NaBaCdSb (space group P-43m, #215) | SevenNet-0 (machine-learned potential) | formation energy -0.49 eV atom⁻¹
CdHg4Se3STe (space group C2221), +1% biaxial strain in the (010) plane | HSE | elastic strain energy 0.811 meV/atom | average in-plane stress (tensile positive) 0.438 GPa
Hf5Ir (space group C2/m, #12) | r²SCAN | formation energy -0.32 eV atom⁻¹
CH3SiNO (space group Pnma, #62), at 4 GPa | MN15-L | theoretical bandgap 6.42 eV